Q: What does r²SCAN+rVV10 give for wurtzite Al0.75Sc0.25N with P on 8.33% of the anion sites (stress-free, one quasi-random Al36Sc12P4N44 cell)?
A: The ECN(P) is 4.2 and the average bond distance of P to its bonded neighbors is 2.362 Å.

Task: estimate the r²SCAN+rVV10 result for rutile TiO2 with 1 Ga for Ti and 1 P for Ti in 8 formula units (lowest arrangement found, stress-free, space group Cm) (remark: not checked against measurements; functionals give different space groups).
Answer: effective co-ordination number of phosphorus 4.9, maximum phosphorus offset with respect to its site in the ideal structure 0.33 Å, average length of the bonds to gallium 1.981 Å, shortest bond distance involving gallium 1.961 Å, effective co-ordination number of gallium 6 and maximum gallium offset with respect to its site in the ideal structure 0.08 Å